Compound; System; Theory; Remark; Result
first intermediate in the aqueous cleavage of the Si-Si bond of Si(OH)2-Si on an edge of a ten-atom cage cut from silicon and capped with H, as on a (100) face (a cluster model of silicon) by water (helped by H3PO4); "3 further explicit waters, etchant at 1 mol/L, associative path; at this point: adduct"; B3LYP-D4/C-PCM; -; Si-Si bond distance (bond to the leaving group) 2.453 Å
second transition state in the aqueous oxidation of the Si-Si bond of SiF3-SiH(SiH3)2 (a cluster model of silicon) by peracetic acid; "3 further explicit waters, etchant at 1 mol/L, multistep oxidation; at this point: 2 Si-O bonds form, Si-Si breaks and O-O breaks"; B3LYP-D4/C-PCM; -; "Si-Si bond distance (bond to the leaving group) 2.421 Å; magnitude of the imaginary vibrational frequency 423 cm⁻¹; d(Si–O) of the forming bond 2.844 Å; angle between the forming bond and the leaving-group bond 105 °"
the second transition state in the aqueous oxidation of the Si-Si bond of Si(OH)3-SiH(SiH3)2 (a cluster model of silicon) by H2O2; "3 further explicit waters, etchant at 1 mol/L, multistep oxidation; at this point: H transfer"; B3LYP-D4/C-PCM; -; "Si-Si bond distance (bond to the leaving group) 2.368 Å; magnitude of the imaginary vibrational frequency 450 cm⁻¹"
the transition state of the gas-phase oxidative addition RhH(CO)3 + Si2H6 → RhH(SiH3)2(CO)3; singlet path; ωB97X-D3(BJ); -; "scissile Si–Si bond length 2.40 Å; breaking-bond Si-Si bond order (Mayer) 0.84; interatomic distance of the shorter forming Rh-Si bond 2.86 Å; Rh-Si Mayer bond order of the shorter forming bond 0.20; d(Rh-Si), longer forming bond 2.88 Å; MBO(Rh-Si), longer forming bond 0.19"
third transition state in the aqueous cleavage of the Si-Si bond of SiH3-SiH3 (a cluster model of silicon) by NH3; "3 further explicit waters, etchant at 1 mol/L, direct path with no adduct; at this point: 2 H transfers"; B3LYP-D4/C-PCM; -; "Si-Si bond distance (bond to the leaving group) 5.760 Å; magnitude of the imaginary vibrational frequency 1165 cm⁻¹"
first transition state in the aqueous cleavage of the Si-Si bond of SiH2-Si on an edge of a ten-atom cage cut from silicon and capped with H, as on a (100) face (a cluster model of silicon) by F⁻ with NH4⁺; "3 further explicit waters, etchant at 1 mol/L, its parts already together, associative path; at this point: Si-F forms"; B3LYP-D4/C-PCM; -; "Si-Si bond distance (bond to the leaving group) 2.350 Å; magnitude of the imaginary vibrational frequency 91 cm⁻¹; d(Si–F) of the forming bond 2.113 Å; angle between the forming bond and the leaving-group bond 86 °"
first transition state of OH⁻-induced aqueous scission of the Si-Si bond in Si(OH)₃-Si(SiH₃)₃, a silicon cluster model; "3 further explicit waters, etchant at 1 mol/L, associative path; at this point: Si-O forms and H transfer"; B3LYP-D4/C-PCM; -; "Si-Si bond distance (bond to the leaving group) 2.342 Å; magnitude of the imaginary vibrational frequency 190 cm⁻¹; d(Si–O) of the forming bond 2.355 Å; angle between the forming bond and the leaving-group bond 82 °"
first transition state in the aqueous cleavage of the Si-Si bond of SiH(OSiH3)(SiH3)-SiH3 (a cluster model of silicon's native oxide) by HF2⁻ with NH4⁺; "3 further explicit waters, etchant at 1 mol/L, its parts already together, associative path; at this point: Si-F forms and 2 H transfers"; B3LYP-D4/C-PCM; -; "Si-Si bond distance (bond to the leaving group) 2.345 Å; magnitude of the imaginary vibrational frequency 440 cm⁻¹; d(Si–F) of the forming bond 2.567 Å; angle between the forming bond and the leaving-group bond 73 °"
second transition state in the aqueous cleavage of the Si-Si bond of Si(OH)3-SiH2PH2 (a cluster model of phosphorus-doped silicon) by F⁻; "3 further explicit waters, etchant at 1 mol/L, associative path; at this point: Si-Si breaks and H transfer"; B3LYP-D4/C-PCM; -; "Si-Si bond distance (bond to the leaving group) 3.325 Å; magnitude of the imaginary vibrational frequency 66 cm⁻¹"
second intermediate in the aqueous cleavage of the Si-Si bond of SiF-Si at a corner of a ten-atom cage cut from silicon and capped with H, as on a (111) face (a cluster model of silicon) by water (helped by NH3); "3 further explicit waters, etchant at 1 mol/L, associative path; at this point: with the bond broken and a new group on the center"; B3LYP-D4/C-PCM; -; "Si-Si bond distance (bond to the leaving group) 2.952 Å; interatomic distance between Si and O in the new bond 1.675 Å; angle between the newly bound group and the leaving group at the reaction center 86 °"
second intermediate in the aqueous cleavage of the Si-Si bond of Si(OH)3-SiH2PH2 (a cluster model of phosphorus-doped silicon) by water; "3 further explicit waters, in pure water, associative path; at this point: with the bond broken and a new group on the center"; B3LYP-D4/C-PCM; -; Si-Si bond distance (bond to the leaving group) 4.193 Å
second intermediate formed when HF₂⁻ cleaves the Si-Si bond of SiH₂(SiH₃)-SiH₃ (cluster model of silicon) in water; "no further explicit waters, etchant at 1 mol/L, associative path; at this point: with the bond broken and a new group on the center"; B3LYP-D4/C-PCM; -; "Si-Si bond distance (bond to the leaving group) 3.108 Å; interatomic distance between Si and F in the new bond 1.675 Å; angle between the newly bound group and the leaving group at the reaction center 165 °"
silyl-transfer reaction SiH₂I₂ + SiHCl₃ → SiH₂ISiCl₃ + HI in the gas phase; -; ωB97X-D3(BJ); -; "Si-Si distance (new bond in the first product) 2.31 Å; Si-Si Mayer bond order (new bond in the first product) 0.92; Si Hirshfeld charge (reaction site, first product) 0.19 e; H-I distance (new bond, second product) 1.61 Å; MBO(H–I) for the new bond in the second product 0.99"
first transition state in the aqueous oxidation of the Si-Si bond of SiF3-SiH3 (a cluster model of silicon) by peracetic acid with HF; "3 further explicit waters, etchant at 1 mol/L, its parts already together, multistep oxidation; at this point: Si-O forms and 3 H transfers"; B3LYP-D4/C-PCM; -; "Si-Si bond distance (bond to the leaving group) 2.336 Å; magnitude of the imaginary vibrational frequency 380 cm⁻¹; d(Si–O) of the forming bond 2.119 Å; angle between the forming bond and the leaving-group bond 85 °"
third transition state in the aqueous cleavage of the Si-Si bond of SiF3-Si(SiH3)(GeH3)2 (a cluster model of SiGe) by HF2⁻; "3 further explicit waters, etchant at 1 mol/L, associative path; at this point: Si-Si breaks"; B3LYP-D4/C-PCM; the vibrations don't confirm a saddle; "Si-Si bond distance (bond to the leaving group) 3.337 Å; magnitude of the imaginary vibrational frequency 21 cm⁻¹"
third intermediate in the aqueous cleavage of the Si-Si bond of SiF3-SiH2SiH3 (a cluster model of silicon) by OH⁻; "3 further explicit waters, etchant at 1 mol/L, associative path; at this point: with the bond broken and a new group on the center"; B3LYP-D4/C-PCM; -; "Si-Si bond distance (bond to the leaving group) 4.567 Å; interatomic distance between Si and O in the new bond 1.576 Å; angle between the newly bound group and the leaving group at the reaction center 67 °"
the first transition state in the aqueous oxidation of the Si-Si bond of SiF3-Si(SiH3)(GeH3)2 (a cluster model of SiGe) by H2O2; "3 further explicit waters, etchant at 1 mol/L, multistep oxidation; at this point: Si-O forms and H transfer"; B3LYP-D4/C-PCM; -; "Si-Si bond distance (bond to the leaving group) 2.340 Å; magnitude of the imaginary vibrational frequency 425 cm⁻¹; d(Si–O) of the forming bond 1.963 Å; angle between the forming bond and the leaving-group bond 91 °"
the second intermediate in the aqueous cleavage of the Si-Si bond of SiH(OH)2-SiH3 (a cluster model of silicon) by OH⁻ with N(CH3)4⁺; "3 further explicit waters, etchant at 1 mol/L, its parts already together, associative path; at this point: with the bond broken and a new group on the center"; B3LYP-D4/C-PCM; -; Si-Si bond distance (bond to the leaving group) 4.289 Å
Rh(Me-amd)(CO)₂ + Si₂H₆ → Rh(Me-amd)(SiH₃)₂(CO)₂ oxidative addition in the gas phase; Me-amd: N,N'-dimethylacetamidinate; ωB97X-D3(BJ); -; "Si···Si separation in the product (cleaved bond) 3.06 Å; Mayer index of the scissile Si–Si bond after cleavage, in the product 0.10; length of the newly formed Rh–Si bond in the product 2.34 Å; Hirshfeld charge on Rh in the product 0.25 e"
TS2 of H₂O₂-mediated oxidation of the Si-Si bond in the SiF₃-SiH(SiH₃)₂ cluster (silicon model) in aqueous solution; "3 further explicit waters, etchant at 1 mol/L, multistep oxidation; at this point: Si-O forms, Si-Si breaks, O-O breaks and H transfer"; B3LYP-D4/C-PCM; -; "Si-Si bond distance (bond to the leaving group) 2.450 Å; magnitude of the imaginary vibrational frequency 357 cm⁻¹"
second intermediate in the aqueous cleavage of the Si-Si bond of SiH-Si at a corner of a ten-atom cage cut from silicon and capped with H, as on a (111) face (a cluster model of silicon) by HF2⁻ with NH4⁺; "3 further explicit waters, etchant at 1 mol/L, its parts already together, associative path; at this point: with the bond broken and a new group on the center"; B3LYP-D4/C-PCM; -; "Si-Si bond distance (bond to the leaving group) 3.507 Å; interatomic distance between Si and F in the new bond 1.689 Å; angle between the newly bound group and the leaving group at the reaction center 165 °"
TS2 of the water-mediated Si-Si bond cleavage in aqueous solution for the silicon model cluster SiF₃-Si(OH)₃; "3 further explicit waters, in pure water, associative path; at this point: Si-Si breaks and H transfer"; B3LYP-D4/C-PCM; -; "Si-Si bond distance (bond to the leaving group) 3.272 Å; magnitude of the imaginary vibrational frequency 127 cm⁻¹"
first intermediate of Si-Si bond rupture in the silicon model cluster Si(SiH₃)(OH)₂-SiH₃ by F⁻ in water; "no further explicit waters, etchant at 1 mol/L, associative path; at this point: adduct"; B3LYP-D4/C-PCM; -; "Si-Si bond distance (bond to the leaving group) 2.378 Å; interatomic distance between Si and F in the new bond 1.794 Å; angle between the newly bound group and the leaving group at the reaction center 86 °"
second TS for breaking the Si-Si bond of Si(OH)₃-SiH₂F (model cluster for silicon) by OH⁻ in water; "3 further explicit waters, etchant at 1 mol/L, associative path; at this point: Si-Si breaks"; B3LYP-D4/C-PCM; -; "Si-Si bond distance (bond to the leaving group) 2.929 Å; magnitude of the imaginary vibrational frequency 149 cm⁻¹"